Simulation summary

formula & case & functional & remark & equivalent sphere diameter below which it is more stable than the α (corundum, R-3c) phase (at that phase's density) [nm] \\
\hline
a Wulff-shaped particle of θ (C2/m) Al2O3 & with water at a chemical potential of -1.0 eV from a free molecule's energy at 0 K, from bulk and surface energies alone & r2SCAN on r2SCAN+rVV10 geometries & the same calculation in r2SCAN+rVV10 missed its lab check & 2.3 \\